Calculated properties

ordered Rb$_{1.5}$K$_{0.5}$CuSb (space group Pm) by r2SCAN meta-GGA → conduction-band effective mass 0.46 mₑ
Rh10 V1 W1 (space group Imm2) by r2SCAN meta-GGA → density of states N(E) averaged over approximately E$_{F}$ ± 0.4 eV 1.028 states/eV per atom
Hf2V2CN3 (space group Cmmm) by DFT (PBEsol) → cell volume per atom 10 Å^3/atom
O3 Sr1 Ta1 (space group I4/mcm) by AM05 → density of states N(E) averaged over approximately E$_{F}$ ± 0.4 eV 0.238 states/eV per atom
As1 Cd1 I1 (space group P2$_{1}$/m), under biaxial strain of +3% in the (001) plane by DFT-LDA → density of states N(E) averaged over approximately E$_{F}$ ± 0.2 eV 0.193 states/eV per atom, E(ε) − E(0) 7.542 meV atom⁻¹, average in-plane stress (tensile positive) 1.267 GPa
Cr6 P1 Sn1 (space group Pm$\bar{3}$) by r2SCAN meta-GGA (remark: doubtful) → nearest-neighbor distance averaged over all atoms 2.139 Å, average nearest-neighbor distance at the 12-coordinate Sn site 2.659 Å
ordered C$_{3}$Ge$_{1.5}$Si$_{2.5}$ (space group R3m) by PET-OMAD-S (machine-learned potential) → lowest Γ-point phonon frequency excluding acoustic modes (imaginary reported as negative) -50.84 1/cm
Cu1 Ni2 Ru3 (space group P4mm) by PBEsol+DMFT → theoretical bandgap 0.0 eV
L12 Pt$_{3}$Al, (111) biaxial strain, ε$_{∥}$ = +2%, ε$_{⊥}$ = 0 by DFT (PBEsol) → density of states N(E) averaged over approximately E$_{F}$ ± 0.2 eV 0.697 states/eV per atom, average v$_{F}$ 3.756 10⁵ m/s, E(ε) − E(0) 18.56 meV atom⁻¹, average in-plane stress (tensile positive) 10.41 GPa
Ba1 Ga6 (space group Cmcm) by r2SCAN meta-GGA → theoretical bandgap 0.0 eV
Fe1 Ga5 Ru4 (space group P4/mmm) by MGGAC (remark: doubtful) → spin polarization around the Fermi energy -16.51 %
Cs1 I5 Zn2 (space group C2) by SCAN (remark: doubtful) → m$_{h}$* (harmonic average over directions) 1.239 mₑ
Co1 Os1 Zr2 (space group R$\bar{3}$m), (110) biaxial strain, ε$_{∥}$ = +3%, ε$_{⊥}$ = 0 by HISS (remark: not the ground state) → density of states N(E) averaged over approximately E$_{F}$ ± 0.4 eV 0.389 states/eV per atom, maximum local spin moment 1.900 μB
Mn1 Ni7 (space group Im$\bar{3}$m) by HSE06 hybrid DFT (remark: doubtful) → cell volume per atom 12 Å^3/atom
As5 Bi1 S2 Te7 (space group Cm) by rVV10 → lowest Γ-point phonon frequency excluding acoustic modes (imaginary reported as negative) -54.87 1/cm
Nb1 S3 Se5 W3 (space group P3m1), under 1 GPa by r²SCAN+D3(BJ) → cell volume per atom 19 Å^3/atom
Ta2 W5 (space group C2/m) by SevenNet-0 (machine-learned potential) → cell volume per atom 17 Å^3/atom
Mg3 Pb3 Se2 Te4 (space group Cm) by DFT (PBEsol) → theoretical bandgap 1.2 eV
Fe4 Ga1 Zn1 (space group C2/m), parallel spins by DFT-LDA → cell volume per atom 11 Å^3/atom
ordered SnS$_{0.75}$Te$_{0.25}$ (space group Cmmm), under 8 GPa by r2SCAN meta-GGA → longest Te–X distance (X = first-shell neighbor) 2.974 Å, (V − V$_{0}$)/V$_{0}$ -11.15 %
Co1 Ni1 Si2 Ti2 (space group R3m), under biaxial strain of +3% in the (0001) plane by r2SCAN meta-GGA → a-axis lattice constant 3.969 Å, lattice parameter c 19.63 Å, crystallographic density D$_{x}$ 5.013 g/cm3, nearest-neighbor distance averaged over all atoms 2.364 Å, shortest Ni–neighbor distance in the first coordination shell 2.355 Å, longest Ni–X distance (X = first-shell neighbor) 2.428 Å
CaWO4 (space group I41/a) by r2SCAN meta-GGA → incompressibility 85 GPa; vs experiment: bulk modulus = 78 GPa
ordered LaInO$_{2}$I$_{1.5}$Br$_{0.5}$ (space group I4mm) by HSE06+D3 → crystallographic density D$_{x}$ 5.893 g/cm3, nearest-neighbor distance averaged over all atoms 2.615 Å, a-axis lattice constant 5.613 Å, lattice parameter c 18.46 Å, average nearest-neighbor distance at the 4-coordinate In site 2.202 Å
gamma-Ni$_{2}$SiO$_{4}$, under biaxial strain of +1% in the (001) plane by rigid-ion Morse (force field) → E(ε) − E(0) 2.003 meV atom⁻¹, average in-plane stress (tensile positive) 3.317 GPa